[GGA-PBE] Mg2Si [Fm-3m], on the lattice of Mg2Ge: average nearest-neighbour interatomic distance = 2.780 Å, Si-site bond length averaged over the 8 nearest neighbours = 2.780 Å
[GGA-PBEsol] BrHgMgP [No. 160], constrained to the MgHgAsBr lattice: average nearest-neighbour interatomic distance = 2.530 Å, P-site bond length averaged over the 4 nearest neighbours = 2.536 Å
[LDA] MnC2N2S2, sheet: average nearest-neighbour interatomic distance = 1.408 Å, thickness between the outermost atoms = 2.924 Å, length of lattice vector a = 3.250 Å, b-axis length = 10.21 Å, Mn-site bond length averaged over the 2 nearest neighbours = 1.835 Å
[GGA-PBE] CoGe₂Ni [No. 26], [100]–[010] shear strain: +2.25%: average nearest-neighbour interatomic distance = 2.344 Å, shortest Co–neighbor distance in the first coordination shell = 2.340 Å, longest Co–neighbour distance in the first coordination sphere = 2.930 Å
[rVV10] GeS [No. 62], constrained to the GeSe lattice: average nearest-neighbour interatomic distance = 2.467 Å, S-site bond length averaged over the 3 nearest neighbours = 2.526 Å
[GGA-PBEsol] WO3 [P4/nmm] (remark: doubtful): average nearest-neighbour interatomic distance = 1.822 Å
[GGA-PBEsol] Se₄TaW, nanosheet, under an in-plane biaxial strain of +1.5%: average nearest-neighbour interatomic distance = 2.551 Å, thickness between the outermost atoms = 3.328 Å, shortest W–neighbor distance in the first coordination shell = 2.544 Å, longest W–neighbour distance in the first coordination sphere = 2.550 Å
[GGA-PBE] HfO₄Sn [No. 65], (100) in-plane biaxial strain of +1.6%, no out-of-plane cell relaxation: average nearest-neighbour interatomic distance = 2.112 Å, shortest Sn–neighbor distance in the first coordination shell = 2.108 Å, longest Sn–neighbour distance in the first coordination sphere = 2.133 Å
[GGA-PBEsol] SeTeTi, nanosheet: average nearest-neighbour interatomic distance = 2.614 Å, thickness between the outermost atoms = 3.389 Å, length of lattice vector a = 3.542 Å, Ti-site bond length averaged over the 6 nearest neighbours = 2.661 Å
[rev-vdW-DF2] MoNb₂S₈W [No. 187], uniaxially strained by +1% along [11-20], zero transverse strain: average nearest-neighbour interatomic distance = 2.443 Å, shortest Mo–neighbor distance in the first coordination shell = 2.425 Å, longest Mo–neighbour distance in the first coordination sphere = 2.432 Å
[LDA] Ge₂Se₃Sn₂Te₃ [No. 8], constrained to the Pb₂Ge₂Se₃Te₃ lattice: average nearest-neighbour interatomic distance = 2.765 Å, Sn-site bond length averaged over the 6 nearest neighbours = 2.919 Å
[r²SCAN] fcc Ir (remark: doubtful): average nearest-neighbour interatomic distance = 2.724 Å, Ir-site bond length averaged over the 12 nearest neighbours = 2.724 Å